DFT results

With B2GP-PLYP-D3(BJ)//ωB97X-D3(BJ), we obtain for gas-phase ion-pair production with cation rearrangement (e⁻ + GaCl₂(OSiH₃) → GaCl₂⁻ + SiH₃O⁺ + e⁻) (remark: not checked against measurements) a thermochemical threshold E_th(0 K) of 7.59 eV.

Calculations on the gas-phase dissociative ionization e⁻ + SiMe(NHMe) → Si(NHMe)⁺ + CH3 + 2 e⁻ with r²SCAN-D4//ωB97X-D3(BJ) (remark: not checked against measurements) yield a thermochemical threshold E_th(0 K) of 9.68 eV.

With CCSD(T)//ωB97X-D3(BJ), we obtain for the gas-phase dissociative electron attachment e⁻ + iPrOH → CH3CH(CH2)OH + H⁻ (parent molecule: isopropanol) (remark: not checked against measurements) a thermochemical threshold E_th(0 K) of 3.61 eV.

Calculations on the gas-phase ion-pair formation e⁻ + GaMe2(OiPr) → GaMe2⁺ + OiPr⁻ + e⁻ with PBE0-D3(BJ)//ωB97X-D3(BJ) (remark: not checked against measurements) yield a thermochemical threshold E_th(0 K) of 8.23 eV.

Calculations on dissociative electron capture by Rh(OH)₂ in the gas phase giving Rh(OH) + OH⁻ with PBE0-D3(BJ)//ωB97X-D3(BJ) (remark: not checked against measurements) yield a thermochemical threshold E_th(0 K) of 1.73 eV.

Calculations on gas-phase ion-pair production with cation rearrangement (e⁻ + InCl₂(NC₄H₈) → InCl₂⁻ + NC₄H₈⁺ + e⁻) (ligand: pyrrolidino) with B2GP-PLYP-D3(BJ)//ωB97X-D3(BJ) (remark: not checked against measurements) yield a thermochemical threshold E_th(0 K) of 4.22 eV.

With B2GP-PLYP-D3(BJ)//ωB97X-D3(BJ), we obtain for the gas-phase dissociative electron attachment e⁻ + Ta(NMe2)3 → Ta(NMe2)2⁻ + NMe2 (remark: not checked against measurements; spin-contaminated) a thermochemical threshold E_th(0 K) of 3.91 eV.

With ωB97M-V//ωB97X-D3(BJ), we obtain for Br⁻ formation via the gas-phase ion-pair process IBr + e → Br⁻ + I⁺ + e (remark: not checked against measurements) a thermochemical threshold E_th(0 K) of 8.70 eV.

Calculations on the gas-phase dissociative ionization e⁻ + dmae → (CH3)2NCH2CHO + H⁺ + 2 e⁻ (parent molecule: 2-dimethylaminoethoxyl radical) with CCSD(T)//ωB97X-D3(BJ) (remark: not checked against measurements) yield a thermochemical threshold E_th(0 K) of 14.30 eV.

With PBE0-D3(BJ)//ωB97X-D3(BJ), we obtain for the gas-phase EI fragmentation pathway TaClBr₂ + e⁻ → TaClBr + Br⁺ + 2e⁻ (remark: not checked against measurements; a ground state's spin is unsure) a thermochemical threshold E_th(0 K) of 15.82 eV.

With PBE0-D3(BJ)//ωB97X-D3(BJ), we obtain for AsO₂⁺ formation from gas-phase AsO₂H (e⁻ + AsO₂H → AsO₂⁺ + H + 2e⁻) (remark: not checked against measurements) a thermochemical threshold E_th(0 K) of 13.05 eV.

With ωB97M-V//ωB97X-D3(BJ), we obtain for the gas-phase dissociative ionization e⁻ + nPrCHO → CH2CH2CHO⁺ (much stretched) + CH3 + 2 e⁻ (parent molecule: butanal) (remark: DFT may falsely share the charge between the ion's pieces) a thermochemical threshold E_th(0 K) of 11.87 eV.

With ωB97M-V//ωB97X-D3(BJ), we obtain for the loss of O⁻ from PdOCl on gas-phase electron attachment to leave neutral PdCl (remark: not checked against measurements; unsure, as CCSD(T) disagrees) a thermochemical threshold E_th(0 K) of 0.73 eV.

With ωB97M-V//ωB97X-D3(BJ), we obtain for the gas-phase dissociative ionization e⁻ + GeCl3(OPh) → GeCl3 + OPh⁺ + 2 e⁻ (remark: not checked against measurements) a thermochemical threshold E_th(0 K) of 11.38 eV.

Calculations on GeHBr⁺ formation from gas-phase GeHBr₂ (e⁻ + GeHBr₂ → GeHBr⁺ + Br + 2e⁻) with r²SCAN-D4//ωB97X-D3(BJ) (remark: not checked against measurements) yield a thermochemical threshold E_th(0 K) of 11.34 eV.

Calculations on the gas-phase DEA reaction CHBr₃ + e⁻ → CBr₃⁻ + H with CCSD(T)//ωB97X-D3(BJ) (remark: not checked against measurements) yield a thermochemical threshold E_th(0 K) of 1.59 eV.